Computed values

Calculations on a free-standing (111) film of 5 cation layers cut from monoclinic (P21/c) Hf0.5Zr0.5O2 (Hf and Zr in alternate planes, 2×1 cell, bare) with one-shot HSE06 on r2SCAN+rVV10 orbitals and geometries (remark: not checked against measurements; the k-mesh can miss a band edge) yield an ionisation energy I (mean of top and bottom faces) of 7.88 eV, an EA (average of both surfaces) of 2.41 eV and a calculated band gap (counting any surface states) of 5.47 eV.

With one-shot HSE06 on r2SCAN+rVV10 orbitals and geometries, we obtain for a vacuum-separated HfO2 (100) slab containing 6 cation layers and constructed from the monoclinic structure (space group P21/c) (2 F in place of one O, substitution density 2 per 27 Å² on each surface) (remark: this method missed its lab check; the k-mesh can miss a band edge) an ionization energy from the bulk VBM averaged over both surfaces of 8.29 eV.

With r2SCAN+rVV10, we obtain for a free-standing (101) film of 2 cation layers cut from tetragonal (P42/nmc) ZrO2 (indexed on a 3.6 × 3.6 × 5.2 Å cell, with 4 H2O taken up on each face per 45 Å² cell) (remark: the same calculation in HSE06 missed its lab check; sensitive to the arrangement of H; the k-mesh can miss a band edge) an ionization energy from the bulk VBM averaged over both surfaces of 6.01 eV.